Relaxed structures from a DFT study of W substituting for Al at the metastable form of the coincidence interface of RuAl(110) with O-terminated α-quartz SiO2(0001)

They can include metastable forms and reference structures, such as a clean host or a free molecule. Learned potentials proposed many of the starting structures, and made any amorphous part.

A periodic cell (Al65O72Ru66Si30W), relaxed in r2SCAN with the first 38 atoms held:
234
Lattice="0 8.4365 0 -14.9137 0 0 -0.3775 -0.368 24.6038" pbc="T T T"
Si -12.149 1.539 21.187
Si -7.109 1.477 21.15
Si -4.589 5.694 21.161
Si -9.642 5.775 21.164
Si -2.191 1.655 21.312
Si -14.53 5.957 21.252
O -5.841 2.028 22.003
O -3.254 6.054 22.018
O -13.243 0.809 22.143
O -10.845 1.827 22.109
O -10.687 4.999 22.146
O -5.65 5.104 22.238
O -13.221 6.101 22.187
O -8.434 6.204 22.179
O -8.008 0.705 22.294
O -0.905 1.721 22.322
O -3.345 1.263 22.426
O -0.666 5.483 22.448
Al -5.066 1.272 23.49
Al -14.29 1.354 23.508
Al -2.251 5.518 23.451
Ru -9.938 3.483 23.61
Ru -6.444 3.463 23.625
Al -11.145 5.762 23.739
Ru -9.379 7.643 23.668
Ru -12.75 7.711 23.694
Ru -3.587 7.673 23.72
Al -10.987 1.09 23.755
Al -8.199 1.656 23.828
Ru -0.695 3.489 23.822
Al -8.128 5.328 23.751
Al -14.022 5.457 23.793
Ru -6.732 7.784 23.785
Al -2.129 1.328 23.922
Ru -3.637 3.45 23.909
Al -5.231 5.747 23.873
Ru -0.716 7.587 23.914
Ru -12.616 3.34 23.998
Ru -6.239 1.721 1.112
Ru -12.246 1.823 1.059
Ru -3.237 5.915 1.12
Ru -9.241 5.964 1.142
Ru -9.259 1.733 1.188
Ru -0.245 1.709 1.207
Ru -3.335 1.765 1.193
Al -7.759 3.848 1.171
Ru -12.216 5.931 1.181
Ru -6.296 5.971 1.187
Ru -0.344 6.013 1.15
Al -10.742 8.056 1.157
Al -4.751 8.059 1.209
Al -1.744 3.823 1.306
Al -13.819 3.9 1.329
Al -10.632 3.881 1.315
Al -4.841 3.872 1.261
Al -13.651 8.068 1.26
Al -7.776 8.073 1.261
Al -1.857 8.111 1.285
Al -13.692 1.74 3.327
Al -7.731 1.725 3.295
Al -4.802 1.749 3.321
Al -1.795 1.736 3.313
Al -10.765 1.753 3.302
Ru -9.217 3.836 3.345
Ru -3.289 3.842 3.337
Ru -12.23 3.857 3.336
Ru -6.291 3.863 3.316
Al -13.733 5.964 3.308
Al -10.721 5.952 3.301
Al -7.788 5.98 3.304
Al -4.743 5.956 3.281
Al -1.801 5.963 3.318
Ru -12.213 8.065 3.308
Ru -9.277 8.082 3.3
Ru -6.256 8.063 3.315
Ru -3.294 8.073 3.32
Ru -0.282 8.07 3.319
Ru -0.306 3.846 3.381
Ru -12.236 1.73 5.442
Ru -6.256 1.747 5.449
Ru -3.292 1.735 5.442
Ru -0.294 1.746 5.43
Ru -9.256 1.761 5.432
Al -10.776 3.847 5.436
Al -4.772 3.86 5.418
Ru -9.26 5.942 5.432
Ru -12.231 5.962 5.42
Ru -6.256 5.974 5.398
Ru -3.267 5.973 5.44
Ru -0.308 5.951 5.425
Al -13.729 8.063 5.445
Al -10.745 8.069 5.421
Al -7.788 8.077 5.383
Al -4.751 8.073 5.406
Al -1.766 8.075 5.392
Al -13.693 3.85 5.462
Al -1.811 3.847 5.474
Al -7.735 3.854 5.456
Al -10.776 1.74 7.541
Al -7.746 1.748 7.513
Al -1.789 1.775 7.508
Ru -0.268 3.846 7.546
Al -13.746 5.968 7.496
Al -10.751 5.955 7.526
Al -7.729 5.979 7.457
Al -4.763 5.952 7.467
Ru -9.275 8.065 7.522
Ru -6.198 8.1 7.505
Al -13.735 1.726 7.557
Al -4.754 1.787 7.586
Ru -9.239 3.842 7.56
Ru -12.228 3.853 7.62
Ru -6.265 3.858 7.598
Ru -3.314 3.854 7.572
Al -1.767 5.944 7.584
Ru -12.238 8.054 7.558
Ru -3.249 8.084 7.565
Ru -0.357 8.067 7.557
Al -7.751 8.117 9.382
Al -1.744 3.934 9.497
Al -13.743 8.069 9.538
Ru -6.215 6.034 9.618
W -4.69 8.082 9.594
Ru -9.286 1.706 9.667
Al -13.771 3.783 9.706
Al -10.614 3.817 9.667
Ru -7.817 3.948 9.653
Al -4.837 3.872 9.723
Ru -12.286 5.904 9.73
Ru -9.181 5.988 9.717
Ru -3.328 5.975 9.681
Al -1.766 8.01 9.74
Al -10.86 8.051 9.675
Ru -12.268 1.723 9.81
Ru -0.388 1.731 9.775
Ru -6.271 1.761 9.764
Ru -3.205 1.758 9.817
Ru -0.206 5.954 9.829
Ru -10.694 5.821 11.587
Ru -9.132 8.02 11.555
Ru -6.745 8.177 11.556
Al -7.813 2.447 11.655
Ru -12.016 3.749 11.711
Al -1.865 5.708 11.723
Al -13.892 1.257 11.847
Al -4.671 1.645 11.826
Ru -10.751 1.745 11.792
Al -1.327 2.66 11.83
Al -7.185 5.636 11.868
Al -13.501 6.358 12.074
O -2.162 4.066 12.699
O -4.946 0.175 12.825
O -7.347 4.141 12.796
O -14.376 8.108 12.781
O -13.504 4.72 12.946
O -10.284 0.256 13.081
O -14.788 2.446 13.079
O -8.937 2.374 13.082
O -4.477 2.835 13.07
O -12.013 6.743 13.081
O -1.713 6.736 13.105
O -6.633 6.707 13.23
Si -3.378 3.703 13.803
Si -0.727 7.751 13.822
Si -13.978 3.577 13.992
Si -8.339 3.577 13.972
Si -11.202 7.757 14.033
Si -5.815 7.892 13.998
O -1.589 0.579 14.377
O -4.061 5.007 14.444
O -9.429 4.633 14.52
O -6.855 0.516 14.649
O -12.237 0.272 14.825
O -12.796 2.833 14.84
O -2.626 2.899 14.986
O -14.906 4.383 15.037
O -10.211 7.04 15.096
O -14.928 7.061 15.104
O -7.451 3.05 15.21
O -4.895 7.339 15.195
Si -2.017 1.553 15.607
Si -12.218 1.599 15.739
Si -9.569 5.71 15.735
Si -4.399 5.905 15.738
Si -7.018 1.616 15.818
Si -14.57 5.717 15.9
O -10.709 1.864 16.274
O -13.006 5.785 16.29
O -0.692 1.922 16.445
O -8.102 5.955 16.363
O -3.102 0.932 16.634
O -5.612 1.814 16.576
O -3.038 6.127 16.57
O -5.557 5.263 16.682
O -8.188 1.131 16.813
O -10.55 5.17 16.907
O -13.15 1.309 17.026
O -0.519 5.606 17.248
Si -9.649 1.417 17.432
Si -6.979 5.483 17.439
Si -4.435 1.229 17.505
Si -12.01 5.479 17.528
Si -14.63 1.473 17.639
Si -2.046 5.658 17.74
O -10.081 0.034 18.147
O -4.887 -0.157 18.185
O -7.416 4.107 18.18
O -2.458 4.191 18.245
O -15.168 0.089 18.273
O -12.54 4.182 18.33
O -9.564 2.615 18.513
O -11.985 6.735 18.546
O -6.869 6.64 18.563
O -4.173 2.297 18.695
O -14.596 2.595 18.801
O -2.093 6.719 18.957
Si -8.498 3.567 19.268
Si -5.922 7.72 19.293
Si -11.038 7.825 19.278
Si -3.411 3.54 19.363
Si -13.557 3.643 19.461
Si -1.116 7.887 19.478
O -6.792 0.483 19.918
O -11.913 0.583 19.908
O -4.423 4.647 19.935
O -9.245 4.83 19.922
O -14.42 4.85 20.098
O -2.062 0.555 20.163
O -7.82 2.753 20.473
O -10.223 7.123 20.477
O -5.109 7.069 20.51
O -12.732 2.945 20.647
O -2.504 3.065 20.622
O -15.017 7.337 20.603

A periodic cell (Al65O72Ru66Si30W), relaxed in r2SCAN with the first 38 atoms held:
234
Lattice="0 8.4365 0 -14.9137 0 0 -0.3775 -0.368 24.6038" pbc="T T T"
Si -12.149 1.539 21.187
Si -7.109 1.477 21.15
Si -4.589 5.694 21.161
Si -9.642 5.775 21.164
Si -2.191 1.655 21.312
Si -14.53 5.957 21.252
O -5.841 2.028 22.003
O -3.254 6.054 22.018
O -13.243 0.809 22.143
O -10.845 1.827 22.109
O -10.687 4.999 22.146
O -5.65 5.104 22.238
O -13.221 6.101 22.187
O -8.434 6.204 22.179
O -8.008 0.705 22.294
O -0.905 1.721 22.322
O -3.345 1.263 22.426
O -0.666 5.483 22.448
Al -5.066 1.272 23.49
Al -14.29 1.354 23.508
Al -2.251 5.518 23.451
Ru -9.938 3.483 23.61
Ru -6.444 3.463 23.625
Al -11.145 5.762 23.739
Ru -9.379 7.643 23.668
Ru -12.75 7.711 23.694
Ru -3.587 7.673 23.72
Al -10.987 1.09 23.755
Al -8.199 1.656 23.828
Ru -0.695 3.489 23.822
Al -8.128 5.328 23.751
Al -14.022 5.457 23.793
Ru -6.732 7.784 23.785
Al -2.129 1.328 23.922
Ru -3.637 3.45 23.909
Al -5.231 5.747 23.873
Ru -0.716 7.587 23.914
Ru -12.616 3.34 23.998
Ru -6.235 1.72 1.112
Ru -12.245 1.821 1.059
Ru -3.237 5.913 1.118
Ru -9.24 5.961 1.143
Ru -0.34 6.014 1.149
Ru -9.257 1.733 1.188
Ru -0.242 1.706 1.207
Ru -3.333 1.764 1.194
Al -7.757 3.846 1.169
Ru -12.214 5.93 1.181
Ru -6.296 5.969 1.185
Al -10.734 8.055 1.155
Al -4.748 8.058 1.206
Al -1.739 3.822 1.302
Al -13.816 3.898 1.333
Al -10.632 3.879 1.316
Al -4.84 3.871 1.263
Al -13.653 8.066 1.266
Al -7.779 8.072 1.258
Al -1.854 8.111 1.287
Al -13.69 1.738 3.332
Al -7.728 1.722 3.297
Al -4.796 1.75 3.327
Al -1.792 1.733 3.321
Al -10.756 1.751 3.303
Ru -9.211 3.833 3.345
Ru -3.279 3.841 3.332
Ru -12.222 3.855 3.341
Ru -6.293 3.859 3.315
Al -10.714 5.95 3.305
Al -13.728 5.964 3.309
Al -7.786 5.978 3.301
Al -4.744 5.952 3.271
Al -1.791 5.964 3.311
Ru -12.198 8.064 3.299
Ru -9.265 8.08 3.309
Ru -6.257 8.063 3.307
Ru -3.293 8.071 3.32
Ru -0.287 8.07 3.327
Ru -0.304 3.844 3.383
Ru -12.22 1.732 5.44
Ru -0.292 1.733 5.448
Ru -9.245 1.753 5.438
Ru -6.255 1.757 5.45
Al -10.756 3.845 5.444
Al -4.761 3.853 5.407
Ru -9.246 5.942 5.438
Ru -12.22 5.952 5.419
Ru -6.257 5.954 5.382
Ru -3.262 5.972 5.418
Ru -0.306 5.964 5.432
Al -13.69 8.06 5.4
Al -10.742 8.063 5.423
Al -7.757 8.073 5.407
Al -4.772 8.072 5.382
Al -1.788 8.076 5.42
Ru -3.284 1.731 5.455
Al -13.69 3.846 5.466
Al -7.738 3.849 5.462
Al -1.804 3.841 5.469
Al -4.766 5.961 7.43
Al -13.71 1.747 7.538
Al -10.761 1.735 7.549
Al -7.725 1.731 7.529
Al -1.793 1.781 7.537
Al -13.723 5.943 7.491
Al -10.742 5.95 7.527
Al -7.7 5.977 7.473
Ru -9.279 8.056 7.519
Ru -6.182 8.088 7.489
Al -4.76 1.762 7.607
Ru -9.218 3.84 7.587
Ru -12.208 3.85 7.625
Ru -6.244 3.851 7.586
Ru -3.318 3.853 7.561
Ru -0.273 3.852 7.555
Al -1.792 5.928 7.56
Ru -12.254 8.051 7.559
Ru -3.249 8.08 7.576
Ru -0.32 8.058 7.561
Al -7.737 8.062 9.355
Al -1.788 3.92 9.493
Ru -6.126 6.023 9.639
W -1.785 8.045 9.611
Al -13.721 8.054 9.574
Ru -9.266 1.691 9.673
Al -13.736 3.804 9.69
Al -10.587 3.804 9.7
Al -4.853 3.821 9.74
Ru -7.746 3.948 9.654
Ru -12.286 5.911 9.738
Ru -9.183 5.973 9.717
Ru -3.383 5.972 9.685
Al -10.849 8.051 9.658
Al -4.721 8.139 9.679
Ru -12.269 1.718 9.807
Ru -6.278 1.719 9.81
Ru -0.316 1.725 9.76
Ru -3.198 1.772 9.845
Ru -0.251 5.968 9.818
Ru -10.695 5.827 11.583
Ru -9.158 8.011 11.58
Ru -6.853 8.25 11.552
Al -7.837 2.469 11.686
Ru -12.051 3.728 11.708
Al -1.887 5.685 11.723
Ru -10.757 1.734 11.779
Al -1.454 2.579 11.788
Al -13.935 1.271 11.875
Al -4.628 1.623 11.862
Al -7.111 5.647 11.881
Al -13.501 6.351 12.083
O -2.207 4.056 12.675
O -4.967 0.143 12.804
O -7.359 4.144 12.788
O -14.389 8.101 12.788
O -13.54 4.711 12.934
O -10.306 0.26 13.093
O -14.853 2.436 13.076
O -8.975 2.404 13.103
O -4.511 2.811 13.123
O -12.022 6.726 13.104
O -1.727 6.732 13.091
O -6.681 6.725 13.259
Si -3.4 3.702 13.811
Si -0.746 7.743 13.822
Si -14.029 3.566 13.975
Si -8.354 3.604 13.981
Si -11.222 7.758 14.047
Si -5.833 7.902 13.996
O -1.615 0.569 14.377
O -4.075 5.013 14.444
O -9.432 4.675 14.516
O -6.846 0.548 14.651
O -12.265 0.274 14.826
O -12.84 2.826 14.825
O -2.619 2.912 14.985
O -14.936 4.385 15.031
O -14.951 7.056 15.107
O -10.227 7.066 15.121
O -7.464 3.078 15.218
O -4.91 7.347 15.194
Si -2.032 1.555 15.603
Si -12.244 1.606 15.732
Si -9.578 5.732 15.746
Si -4.412 5.915 15.738
Si -7.03 1.639 15.82
Si -14.587 5.71 15.898
O -10.736 1.877 16.268
O -13.022 5.78 16.288
O -0.707 1.914 16.445
O -8.114 5.971 16.381
O -3.126 0.943 16.626
O -5.636 1.836 16.6
O -3.049 6.131 16.569
O -5.568 5.271 16.684
O -8.213 1.144 16.796
O -10.562 5.172 16.905
O -13.165 1.315 17.027
O -0.53 5.601 17.25
Si -9.671 1.425 17.422
Si -6.987 5.485 17.446
Si -4.451 1.234 17.509
Si -12.024 5.478 17.526
Si -14.644 1.472 17.641
Si -2.058 5.657 17.739
O -10.096 0.039 18.138
O -4.898 -0.159 18.179
O -7.424 4.106 18.178
O -2.472 4.189 18.241
O -15.177 0.085 18.274
O -12.551 4.18 18.326
O -9.576 2.617 18.51
O -11.995 6.734 18.545
O -6.873 6.634 18.579
O -4.176 2.288 18.708
O -14.609 2.594 18.804
O -2.101 6.715 18.959
Si -8.506 3.563 19.266
Si -5.923 7.718 19.295
Si -11.043 7.824 19.273
Si -3.416 3.537 19.365
Si -13.565 3.64 19.46
Si -1.123 7.883 19.479
O -6.791 0.482 19.92
O -11.916 0.58 19.91
O -4.426 4.644 19.938
O -9.249 4.825 19.925
O -14.423 4.848 20.1
O -2.066 0.552 20.166
O -7.825 2.748 20.47
O -10.222 7.121 20.47
O -5.104 7.071 20.511
O -12.735 2.943 20.645
O -2.502 3.065 20.622
O -15.02 7.336 20.603

A periodic cell (Al65O72Ru66Si30W), relaxed in r2SCAN with the first 38 atoms held:
234
Lattice="0 8.4365 0 -14.9137 0 0 -0.3775 -0.368 24.6038" pbc="T T T"
Si -12.149 1.539 21.187
Si -7.109 1.477 21.15
Si -4.589 5.694 21.161
Si -9.642 5.775 21.164
Si -2.191 1.655 21.312
Si -14.53 5.957 21.252
O -5.841 2.028 22.003
O -3.254 6.054 22.018
O -13.243 0.809 22.143
O -10.845 1.827 22.109
O -10.687 4.999 22.146
O -5.65 5.104 22.238
O -13.221 6.101 22.187
O -8.434 6.204 22.179
O -8.008 0.705 22.294
O -0.905 1.721 22.322
O -3.345 1.263 22.426
O -0.666 5.483 22.448
Al -5.066 1.272 23.49
Al -14.29 1.354 23.508
Al -2.251 5.518 23.451
Ru -9.938 3.483 23.61
Ru -6.444 3.463 23.625
Al -11.145 5.762 23.739
Ru -9.379 7.643 23.668
Ru -12.75 7.711 23.694
Ru -3.587 7.673 23.72
Al -10.987 1.09 23.755
Al -8.199 1.656 23.828
Ru -0.695 3.489 23.822
Al -8.128 5.328 23.751
Al -14.022 5.457 23.793
Ru -6.732 7.784 23.785
Al -2.129 1.328 23.922
Ru -3.637 3.45 23.909
Al -5.231 5.747 23.873
Ru -0.716 7.587 23.914
Ru -12.616 3.34 23.998
Ru -6.24 1.719 1.112
Ru -12.247 1.818 1.059
Ru -3.24 5.91 1.118
Ru -9.243 5.96 1.143
Ru -9.259 1.731 1.189
Ru -0.246 1.707 1.208
Ru -3.335 1.761 1.193
Al -7.762 3.845 1.172
Ru -12.217 5.928 1.182
Ru -6.299 5.967 1.186
Ru -0.343 6.006 1.151
Al -10.741 8.054 1.156
Al -4.752 8.057 1.202
Al -1.744 3.819 1.302
Al -13.816 3.895 1.33
Al -10.635 3.876 1.319
Al -4.844 3.867 1.262
Al -13.66 8.064 1.259
Al -7.779 8.069 1.262
Al -1.851 8.106 1.278
Al -13.691 1.734 3.324
Al -10.766 1.746 3.306
Al -7.733 1.718 3.306
Al -4.807 1.745 3.32
Al -1.796 1.73 3.309
Ru -3.286 3.837 3.332
Ru -12.232 3.852 3.344
Ru -6.296 3.855 3.318
Al -10.721 5.945 3.304
Al -4.747 5.947 3.275
Al -13.74 5.959 3.309
Al -7.791 5.973 3.309
Al -1.797 5.956 3.31
Ru -12.221 8.058 3.296
Ru -9.276 8.076 3.301
Ru -6.252 8.057 3.308
Ru -3.288 8.066 3.307
Ru -0.294 8.066 3.328
Ru -9.219 3.828 3.351
Ru -0.308 3.838 3.38
Ru -12.244 1.725 5.444
Ru -3.29 1.738 5.427
Ru -0.296 1.732 5.425
Al -10.769 3.836 5.448
Al -4.774 3.845 5.414
Ru -12.239 5.946 5.416
Ru -9.264 5.944 5.446
Ru -3.264 5.949 5.417
Ru -0.32 5.946 5.429
Ru -6.255 5.958 5.396
Al -13.724 8.051 5.438
Al -10.778 8.059 5.39
Al -7.773 8.064 5.369
Al -4.722 8.061 5.377
Al -1.799 8.067 5.429
Ru -9.262 1.738 5.45
Ru -6.255 1.734 5.461
Al -13.704 3.84 5.472
Al -7.746 3.841 5.465
Al -1.806 3.835 5.47
Al -7.718 5.921 7.445
Al -4.74 5.95 7.443
Al -10.794 1.741 7.542
Al -1.802 1.741 7.492
Al -7.746 1.772 7.506
Al -13.753 5.95 7.485
Al -10.777 5.929 7.52
Ru -9.293 8.048 7.508
Ru -6.207 8.082 7.463
Ru -0.334 8.05 7.543
Al -13.749 1.723 7.556
Al -4.725 1.753 7.601
Ru -12.236 3.841 7.632
Ru -9.246 3.832 7.612
Ru -6.24 3.842 7.616
Ru -3.313 3.844 7.555
Ru -0.29 3.837 7.555
Al -1.801 5.952 7.603
Ru -12.236 8.044 7.567
Ru -3.271 8.066 7.557
W -7.712 8.042 9.367
Al -1.798 3.963 9.503
Al -13.768 8.075 9.538
Al -4.699 8.16 9.64
Ru -9.301 1.674 9.667
Al -13.796 3.759 9.704
Al -10.632 3.803 9.717
Al -4.763 3.785 9.71
Ru -7.775 3.952 9.665
Ru -12.316 5.897 9.726
Ru -9.219 5.968 9.688
Ru -6.147 5.989 9.651
Ru -3.425 5.963 9.722
Al -10.887 8.039 9.7
Al -1.791 7.958 9.672
Ru -12.281 1.71 9.797
Ru -6.284 1.743 9.762
Ru -0.426 1.722 9.778
Ru -3.143 1.761 9.818
Ru -0.2 5.939 9.826
Ru -10.746 5.855 11.566
Ru -9.193 8.016 11.614
Ru -6.817 8.201 11.611
Al -7.825 2.384 11.653
Ru -12.083 3.723 11.713
Al -1.853 5.73 11.706
Al -13.886 1.273 11.849
Al -4.659 1.642 11.806
Ru -10.797 1.758 11.807
Al -1.321 2.685 11.841
Al -6.613 5.512 11.98
Al -13.512 6.37 12.095
O -2.161 4.093 12.698
O -4.937 0.189 12.825
O -7.25 4.097 12.792
O -14.383 8.118 12.782
O -4.471 2.857 13.04
O -13.533 4.738 12.962
O -10.336 0.302 13.13
O -8.971 2.443 13.055
O -14.804 2.455 13.087
O -12.034 6.747 13.12
O -1.733 6.762 13.091
O -6.556 6.685 13.318
Si -3.378 3.717 13.793
Si -0.739 7.762 13.819
Si -8.311 3.609 13.948
Si -13.991 3.584 14.002
Si -5.754 7.917 14.032
Si -11.237 7.771 14.07
O -1.595 0.59 14.385
O -4.084 5.019 14.428
O -9.372 4.704 14.474
O -6.823 0.516 14.673
O -12.28 0.269 14.869
O -12.809 2.841 14.851
O -2.638 2.911 14.981
O -14.92 4.381 15.055
O -14.948 7.056 15.098
O -10.221 7.068 15.118
O -7.465 3.053 15.204
O -4.817 7.379 15.221
Si -2.024 1.568 15.61
Si -9.56 5.731 15.725
Si -4.381 5.916 15.741
Si -12.235 1.611 15.758
Si -7.02 1.628 15.825
Si -14.572 5.721 15.902
O -10.72 1.869 16.279
O -13.004 5.794 16.277
O -8.106 5.976 16.381
O -0.702 1.938 16.451
O -3.11 0.952 16.638
O -5.621 1.839 16.594
O -3.011 6.089 16.562
O -5.558 5.29 16.671
O -8.195 1.137 16.808
O -10.552 5.15 16.871
O -13.159 1.336 17.052
O -0.498 5.614 17.265
Si -9.654 1.425 17.432
Si -6.977 5.494 17.442
Si -4.44 1.241 17.513
Si -12.005 5.474 17.51
Si -14.645 1.487 17.65
Si -2.028 5.648 17.75
O -4.887 -0.15 18.186
O -10.078 0.043 18.153
O -7.409 4.113 18.176
O -15.179 0.097 18.274
O -12.546 4.182 18.314
O -2.438 4.182 18.259
O -9.562 2.625 18.509
O -11.966 6.727 18.531
O -6.862 6.642 18.573
O -4.173 2.303 18.706
O -14.613 2.605 18.815
O -2.098 6.719 18.956
Si -8.492 3.571 19.266
Si -5.916 7.724 19.298
Si -11.036 7.824 19.276
Si -3.406 3.542 19.371
Si -13.556 3.646 19.456
Si -1.121 7.888 19.479
O -6.791 0.485 19.918
O -11.918 0.575 19.911
O -4.419 4.654 19.93
O -9.24 4.834 19.92
O -14.412 4.854 20.096
O -2.068 0.556 20.162
O -7.817 2.753 20.47
O -10.223 7.123 20.478
O -5.104 7.074 20.515
O -12.724 2.945 20.637
O -2.505 3.069 20.633
O -15.021 7.337 20.602

A periodic cell (Al65O72Ru66Si30W, net moment 5.1 μB), relaxed in r2SCAN with the first 38 atoms held:
234
Lattice="0 8.4365 0 -14.9137 0 0 -0.3775 -0.368 24.6038" pbc="T T T"
Si -12.149 1.539 21.187
Si -7.109 1.477 21.15
Si -4.589 5.694 21.161
Si -9.642 5.775 21.164
Si -2.191 1.655 21.312
Si -14.53 5.957 21.252
O -5.841 2.028 22.003
O -3.254 6.054 22.018
O -13.243 0.809 22.143
O -10.845 1.827 22.109
O -10.687 4.999 22.146
O -5.65 5.104 22.238
O -13.221 6.101 22.187
O -8.434 6.204 22.179
O -8.008 0.705 22.294
O -0.905 1.721 22.322
O -3.345 1.263 22.426
O -0.666 5.483 22.448
Al -5.066 1.272 23.49
Al -14.29 1.354 23.508
Al -2.251 5.518 23.451
Ru -9.938 3.483 23.61
Ru -6.444 3.463 23.625
Al -11.145 5.762 23.739
Ru -9.379 7.643 23.668
Ru -12.75 7.711 23.694
Ru -3.587 7.673 23.72
Al -10.987 1.09 23.755
Al -8.199 1.656 23.828
Ru -0.695 3.489 23.822
Al -8.128 5.328 23.751
Al -14.022 5.457 23.793
Ru -6.732 7.784 23.785
Al -2.129 1.328 23.922
Ru -3.637 3.45 23.909
Al -5.231 5.747 23.873
Ru -0.716 7.587 23.914
Ru -12.616 3.34 23.998
Ru -6.236 1.713 1.112
Ru -12.246 1.819 1.059
Ru -3.235 5.907 1.118
Ru -9.242 5.956 1.143
Ru -9.255 1.725 1.188
Ru -0.245 1.701 1.207
Ru -3.334 1.758 1.192
Al -7.755 3.842 1.165
Ru -12.215 5.904 1.171
Ru -6.295 5.965 1.186
Ru -0.341 6.006 1.152
Al -10.739 8.049 1.159
Al -4.747 8.052 1.206
Al -1.737 3.816 1.303
Al -13.831 3.887 1.343
Al -10.62 3.866 1.321
Al -4.846 3.865 1.256
Al -13.653 8.058 1.264
Al -7.777 8.064 1.262
Al -1.852 8.103 1.288
Al -13.687 1.728 3.332
Al -10.758 1.74 3.305
Al -7.726 1.709 3.296
Al -4.799 1.741 3.32
Al -1.793 1.724 3.311
Ru -12.223 3.845 3.336
Ru -9.203 3.825 3.344
Ru -3.287 3.833 3.318
Ru -6.294 3.852 3.315
Al -10.718 5.94 3.307
Al -4.742 5.943 3.271
Al -13.732 5.952 3.321
Al -7.786 5.973 3.301
Al -1.786 5.953 3.319
Ru -12.211 8.051 3.305
Ru -9.268 8.07 3.307
Ru -6.246 8.052 3.314
Ru -3.291 8.061 3.324
Ru -0.286 8.06 3.337
Ru -0.306 3.833 3.385
Ru -9.245 1.74 5.431
Ru -6.252 1.743 5.448
Ru -3.285 1.725 5.432
Ru -0.291 1.732 5.435
Al -10.739 3.828 5.428
Al -4.755 3.84 5.399
Al -1.826 3.831 5.441
Ru -12.223 5.927 5.441
Ru -9.247 5.93 5.436
Ru -6.253 5.942 5.382
Ru -3.263 5.953 5.413
Al -13.711 8.043 5.444
Al -10.75 8.05 5.414
Al -7.758 8.059 5.394
Al -4.747 8.06 5.414
Al -1.78 8.059 5.438
Ru -12.226 1.726 5.452
Al -13.687 3.833 5.461
Al -7.746 3.836 5.469
Ru -0.301 5.933 5.453
Al -4.752 5.958 7.439
Al -13.735 1.688 7.539
Al -10.747 1.719 7.543
Al -7.735 1.722 7.522
Al -1.802 1.724 7.508
Ru -3.309 3.838 7.544
Ru -0.291 3.83 7.539
Al -10.731 5.932 7.531
Al -13.723 5.952 7.535
Al -7.702 5.956 7.472
Ru -9.269 8.044 7.496
Ru -6.207 8.074 7.477
Ru -3.254 8.061 7.548
Al -4.736 1.731 7.603
Ru -9.234 3.83 7.613
Ru -6.231 3.827 7.57
Al -1.804 5.949 7.59
Ru -12.225 8.034 7.56
Ru -0.321 8.035 7.58
Ru -12.242 3.819 7.657
Al -7.739 8.03 9.345
Al -1.816 3.932 9.501
Ru -7.689 3.924 9.639
Ru -6.126 5.993 9.637
Al -13.722 8.027 9.566
Al -10.787 8.031 9.63
Al -4.7 8.139 9.61
Ru -9.257 1.681 9.671
W -13.782 3.795 9.707
Al -4.799 3.785 9.721
Ru -12.206 5.911 9.748
Ru -3.399 5.943 9.698
Ru -9.175 5.956 9.71
Al -1.843 7.987 9.678
Ru -12.246 1.654 9.751
Ru -6.276 1.704 9.792
Ru -0.348 1.725 9.768
Ru -3.146 1.774 9.823
Al -10.587 3.795 9.775
Ru -0.222 5.911 9.839
Ru -6.85 -0.148 11.538
Ru -9.134 8.02 11.588
Al -7.864 2.441 11.697
Ru -12.191 3.642 11.661
Al -1.868 5.712 11.727
Ru -10.649 5.924 11.656
Al -4.615 1.615 11.832
Ru -10.775 1.697 11.783
Al -1.362 2.658 11.825
Al -13.847 1.331 11.887
Al -7.182 5.684 11.878
Al -13.499 6.342 12.059
O -2.195 4.087 12.684
O -4.963 0.146 12.79
O -7.39 4.154 12.766
O -14.384 8.163 12.768
O -13.504 4.739 12.974
O -10.292 0.247 13.115
O -9.025 2.431 13.104
O -14.864 2.473 13.1
O -4.48 2.812 13.081
O -12.044 6.762 13.118
O -1.713 6.765 13.089
O -6.703 6.745 13.257
Si -3.398 3.714 13.8
Si -0.729 7.786 13.805
Si -14.023 3.595 13.997
Si -8.377 3.625 13.971
Si -5.839 7.915 13.985
Si -11.241 7.78 14.071
O -1.612 0.595 14.376
O -4.094 5.016 14.431
O -9.447 4.705 14.508
O -6.841 0.572 14.642
O -12.276 0.31 14.835
O -12.847 2.857 14.863
O -2.63 2.93 14.987
O -14.944 4.416 15.037
O -14.931 7.092 15.089
O -7.482 3.093 15.204
O -10.262 7.079 15.154
O -4.921 7.353 15.183
Si -2.039 1.572 15.602
Si -4.429 5.919 15.725
Si -12.255 1.629 15.757
Si -7.038 1.658 15.812
Si -9.597 5.743 15.756
Si -14.593 5.748 15.893
O -10.746 1.891 16.289
O -13.03 5.804 16.297
O -8.134 5.98 16.39
O -0.721 1.933 16.457
O -3.139 0.953 16.615
O -5.647 1.857 16.599
O -3.071 6.131 16.566
O -5.587 5.275 16.667
O -8.22 1.156 16.787
O -10.575 5.161 16.91
O -13.178 1.32 17.046
O -0.545 5.642 17.24
Si -9.673 1.427 17.428
Si -6.998 5.489 17.443
Si -4.461 1.246 17.501
Si -12.036 5.478 17.531
Si -14.661 1.477 17.65
Si -2.072 5.668 17.733
O -10.096 0.035 18.136
O -4.91 -0.148 18.172
O -7.433 4.106 18.172
O -2.467 4.194 18.238
O -0.281 0.086 18.271
O -12.57 4.176 18.32
O -9.576 2.609 18.526
O -6.873 6.632 18.579
O -11.994 6.726 18.559
O -4.176 2.295 18.703
O -14.623 2.588 18.823
O -2.121 6.718 18.96
Si -8.505 3.563 19.27
Si -5.924 7.72 19.293
Si -11.041 7.823 19.276
Si -3.411 3.54 19.362
Si -13.573 3.636 19.464
Si -1.134 7.879 19.479
O -6.795 0.48 19.921
O -11.913 0.581 19.911
O -4.424 4.644 19.938
O -9.249 4.827 19.925
O -14.426 4.846 20.102
O -2.073 0.549 20.171
O -7.817 2.754 20.473
O -10.218 7.124 20.473
O -5.102 7.071 20.506
O -12.735 2.944 20.646
O -2.5 3.064 20.619
O -15.026 7.332 20.598
